Y<sub>2</sub>Mn<sub>3</sub>Ni (R-3m) by r2SCAN -> bulk modulus K 65 GPa